DFT results

r²SCAN+SOC gives a neutral N interstitial in MgRhSi2 (Cmcm) (32-atom cell, from the pure elements) (remark: doubtful: it includes the strain energy of another functional's geometry) a defect formation energy of -0.4 eV.
DFT-PBEsol gives a neutral Au-on-Ag antisite in Au5Ag4Zn4 (P-1) (26-atom cell, from the pure elements) a defect formation energy of -0.1 eV.
DFT-PBEsol gives a neutral sulfur vacancy defect (Vac_S) (4-fold site) in KAuS₃ (C2/c) (30-atom cell, chemical potentials of the pure elements) a defect formation energy of 0.4 eV.
DFT-HSE06 gives a neutral tin-on-lead antisite (Sn_Pb) (site 1 of 2) in Pb₃SnS₄ (Pmn2₁) (32-atom cell, chemical potentials of the pure elements) a defect formation energy of 0.4 eV.
DFT-PBEsol predicts that a neutral arsenic vacancy defect (Vac_As) in La₆P₃As₂Bi (P-1) (36-atom cell, chemical potentials of the pure elements) has a defect formation energy of 2.8 eV.
DFT-PBEsol predicts that a neutral tungsten-on-hafnium antisite (W_Hf) (site 1 of 2) in Hf₂WIrO₈ (Cmm2) (24-atom cell, chemical potentials of the pure elements) has a defect formation energy of 5.2 eV.
DFT-PBEsol gives a neutral scandium vacancy defect (Vac_Sc) in ScFeGe (P4/nmm) (24-atom cell, chemical potentials of the pure elements) a defect formation energy of 3.3 eV.
DFT-PBEsol predicts that a neutral lithium vacancy defect (Vac_Li) in Li₂ZnGeO₄ (Pmn2₁) (32-atom cell, chemical potentials of the pure elements) has a defect formation energy of 5.4 eV.
SevenNet-0+D3(BJ) (machine-learned potential) gives a neutral lanthanum vacancy defect (Vac_La) in SrLaAsS (R3m) (28-atom cell, chemical potentials of the pure elements) a defect formation energy of 5.7 eV.
r²SCAN+SOC gives a neutral Pt-on-Zn antisite (5-fold site) in Sr2PtZn3Ga4 (P-4m2) (30-atom cell, from the pure elements) (remark: doubtful: it includes the strain energy of another functional's geometry) a defect formation energy of -1.5 eV.
AM05 predicts that a neutral niobium vacancy defect (Vac_Nb) in TiNbGa₆ (P4/mmm) (32-atom cell, chemical potentials of the pure elements) (remark: doubtful: it includes the strain energy of another functional's geometry) has a defect formation energy of 1.8 eV.
DFT-HSE06 predicts that a neutral tellurium vacancy defect (Vac_Te) (site 1 of 4) in TiMo₃Te₈ (P-6m2) (36-atom cell, chemical potentials of the pure elements) (remark: doubtful: it includes the strain energy of another functional's geometry) has a defect formation energy of 2.5 eV.
SCAN+rVV10 predicts that a neutral tin-on-germanium antisite (Sn_Ge) (site 9 of 13) in Sn₂Ge₁₃Si (P3m1) (48-atom cell, chemical potentials of the pure elements) (remark: doubtful: it includes the strain energy of another functional's geometry) has a defect formation energy of 0.1 eV.
SevenNet-l3i5 (machine-learned potential) gives a neutral boron vacancy defect (Vac_B) in Li₂BF₅ (I4₁/amd) (32-atom cell, chemical potentials of the pure elements) (remark: doubtful: the cell, or its vacuum, may be too small for this result) a defect formation energy of 13.5 eV.
DFT-r2SCAN gives a neutral O interstitial in LiScPb2O6 (R3) (40-atom cell, from the pure elements) a defect formation energy of 1.4 eV.
DFT-r2SCAN predicts that a neutral hydrogen vacancy defect (Vac_H) in BaHAt (P4/nmm) (24-atom cell, chemical potentials of the pure elements) has a defect formation energy of 1.2 eV.
SevenNet-0 (machine-learned potential) gives a neutral arsenic vacancy defect (Vac_As) (site 2 of 3) in Ca₂ScPd₃As₄ (P-4m2) (40-atom cell, chemical potentials of the pure elements) a defect formation energy of 0.0 eV.
DFT-r2SCAN predicts that a neutral niobium vacancy defect (Vac_Nb) in Hf₂NbAg (P4/mmm) (32-atom cell, chemical potentials of the pure elements) has a defect formation energy of 2.1 eV.
DFT-HSE06 gives a neutral gallium vacancy defect (Vac_Ga) (site 1 of 3) in InGa₃AlN₅ (R3m) (40-atom cell, chemical potentials of the pure elements) (remark: doubtful: it includes the strain energy of another functional's geometry) a defect formation energy of 7.2 eV.
DFT-PBEsol gives a neutral Sc interstitial in Sc4Sb3Se (Cmmm) (32-atom cell, from the pure elements) a defect formation energy of 2.6 eV.
r²SCAN+SOC gives a neutral magnesium-on-lead antisite (Mg_Pb) (site 2 of 2) in MgPb₂SnTe₄ (P2/m) (32-atom cell, chemical potentials of the pure elements) (remark: doubtful: it includes the strain energy of another functional's geometry) a defect formation energy of -0.8 eV.
DFT (LDA) predicts that a neutral Re-on-W antisite in W2MoReS8 (Imm2) (24-atom cell, from the pure elements) (remark: doubtful: it includes the strain energy of another functional's geometry) has a defect formation energy of 1.7 eV.
r²SCAN+SOC predicts that neutral interstitial calcium (Caᵢ) in Ca₃Mg₃In₈ (C2/m) (28-atom cell, chemical potentials of the pure elements) (remark: doubtful: it includes the strain energy of another functional's geometry) has a defect formation energy of 1.7 eV.
r²SCAN+rVV10+SOC predicts that a neutral La vacancy in La2Ag3Cu2 (C2/m) (28-atom cell, from the pure elements) (remark: doubtful: it includes the strain energy of another functional's geometry) has a defect formation energy of 2.7 eV.
DFT-PBEsol predicts that a neutral tin vacancy defect (Vac_Sn) (next to 3 Ge and 1 Sn) in Sn₂SiGe₃ (P1) (24-atom cell, chemical potentials of the pure elements) has a defect formation energy of 1.9 eV.
rev-vdW-DF2 gives neutral hydrogen in an interstitial position (Hᵢ) in michenerite (PdBiTe) (24-atom cell, chemical potentials of the pure elements) a defect formation energy of 0.6 eV.
DFT-r2SCAN predicts that a neutral germanium vacancy defect (Vac_Ge) (site 2 of 3) in SiGe (C2) (30-atom host supercell, Ge-rich regime) has a defect formation energy of 3.5 eV.
DFT-PBEsol gives a neutral niobium vacancy defect (Vac_Nb) (4-fold site) in Nb₄SiC₂ (Cmcm) (42-atom cell, chemical potentials of the pure elements) a defect formation energy of 4.7 eV.
rMS-RPBEl gives a neutral nickel-on-palladium antisite (Ni_Pd) in Sr₆PdNi (P-31c) (32-atom cell, chemical potentials of the pure elements) (remark: doubtful: it includes the strain energy of another functional's geometry) a defect formation energy of 1.4 eV.
r²SCAN-L predicts that a neutral Se-on-Te antisite in Al2TeSe4 (I4/m) (28-atom cell, from the pure elements) has a defect formation energy of 0.4 eV.
DFT (LDA) gives a neutral oxygen vacancy defect (Vac_O) (next to 1 Ca and 3 In) in CaIn₅O₈ (F-43m) (56-atom cell, chemical potentials of the pure elements) (remark: doubtful: it includes the strain energy of another functional's geometry) a defect formation energy of 4.8 eV.
DFT-r2SCAN gives a neutral Al vacancy in ZrPtCuAl (F-43m) (32-atom cell, from the pure elements) a defect formation energy of 1.5 eV.